DFT results

1. Y6Ni6Al2Ga in Immm: BEEF-vdW (remark: doubtful: it includes the strain energy of another functional's geometry) alloy formation enthalpy from the Immm parent compounds Y$_{2}$Ni$_{2}$Ga and Y$_{2}$Ni$_{2}$Al -0.489 meV atom⁻¹